Q: What does HSE06 give for Ti on Si's site next to interstitial H in 4H-SiC in P63mc (4H polytype, charge 0, spin 1/2, on the quasi-cubic site of Si, about Cs symmetry, nucleus: Si with 4 C at 1.83 to 1.90 Å, 3.16 Å from the atom with the most spin, mean of 2 alike) (remark: this charge is never the stable one; the isotropic part lacks core polarization)?
A: The isotropic HFCC of ²⁹Si is -10.1 MHz and the axial spin-dipolar term b of the ²⁹Si A-tensor (A∥ = a_iso + 2b) is -0.81 MHz.